DFT-PBEsol gives tetragonal tungstia [P4/nmm] (biaxially strained by -1% in the (001) plane) (remark: doubtful) a hole effective mass (harmonic mean over directions) of 1.619 m_0 and an E_strain of 4.318 meV atom⁻¹. DFT (r2SCAN) predicts that Na6AsPO8 [P23] (under 2.5 GPa) has a calculated direct band gap of 4.339 eV.